Compound; Symmetry; Case; Method; N(E) within ~0.4 eV of E_F [states/eV per atom]
BaPtSnGe2; I4mm; neutral antisite Ge on the Pt sublattice (Ge_Pt), supercell size: 25 atoms; r2SCAN; 0.313